Calculated properties

r²SCAN gives calcium pyrovanadate (Ca₂V₂O₇) [P1̄] a static permittivity εs in the screened Coulomb potential of a point charge of 13.0.

r²SCAN gives orthorhombic TiLa₂O₅ a static permittivity εs in the screened Coulomb potential of a point charge of 27.0.

r2SCAN+rVV10 gives ordered Cu₃Ta₀.₅Nb₀.₅Te₄ [P4̄m2] a static permittivity εs in the screened Coulomb potential of a point charge of 9.5.

r²SCAN gives Ge(TeO3)2 [P21/c] a static permittivity εs in the screened Coulomb potential of a point charge of 8.3.

r²SCAN predicts that half-Heusler lithium zinc antimonide has a static permittivity εs in the screened Coulomb potential of a point charge of 18.2.

r2SCAN+rVV10 gives Sc2Se2S [C2/m] a static permittivity εs in the screened Coulomb potential of a point charge of 21.6.

r²SCAN predicts that WHo₆O₁₂ [R3̄] has a static permittivity εs in the screened Coulomb potential of a point charge of 21.5.

r²SCAN predicts that ordered In₀.₂₅Al₀.₇₅As [P4̄3m] has a static permittivity εs in the screened Coulomb potential of a point charge of 11.2.

r²SCAN gives Zn₂Te₃O₈ [C2/c] a static permittivity εs in the screened Coulomb potential of a point charge of 15.6.

r2SCAN+rVV10 predicts that AlCsTe₂ [I4/mcm] has a static permittivity εs in the screened Coulomb potential of a point charge of 7.6.

r²SCAN gives Y3GaS6 [Cmc21] a static permittivity εs in the screened Coulomb potential of a point charge of 12.8.

r²SCAN predicts that ZnGeAsP [I212121] has a static permittivity εs in the screened Coulomb potential of a point charge of 13.4.

r2SCAN+rVV10 predicts that ZrRb₄Se₄ [P4₂/nmc] has a static permittivity εs in the screened Coulomb potential of a point charge of 6.4.

r²SCAN gives ilmenite-type ZnTiO3 [R-3] a static permittivity εs in the screened Coulomb potential of a point charge of 24.2.

r²SCAN gives HfSr₄O₆ [R3̄c] a static permittivity εs in the screened Coulomb potential of a point charge of 18.6.

r2SCAN+rVV10 gives PbCaTe₂ [I4₁/amd] a static permittivity εs in the screened Coulomb potential of a point charge of 41.4.

r2SCAN+rVV10 gives Al2SbAs [I-42d] a static permittivity εs in the screened Coulomb potential of a point charge of 11.0.

r²SCAN gives Ga₂Li₂GeS₆ [Fdd2] a static permittivity εs in the screened Coulomb potential of a point charge of 9.3.

r2SCAN+rVV10 gives SiSeS [Ima2] a static permittivity εs in the screened Coulomb potential of a point charge of 5.2.

r2SCAN+rVV10 predicts that stannite CdCu₂SiTe₄ has a static permittivity εs in the screened Coulomb potential of a point charge of 12.5.

r²SCAN predicts that Y2OS2 [P21/c] has a static permittivity εs in the screened Coulomb potential of a point charge of 16.6.

r2SCAN+rVV10 predicts that VCu₂KSe₄ [Ama2] has a static permittivity εs in the screened Coulomb potential of a point charge of 10.8.

LDA predicts that Rb2BaTa2O7 [I4/mmm] has a static permittivity εs in the screened Coulomb potential of a point charge of 31.9.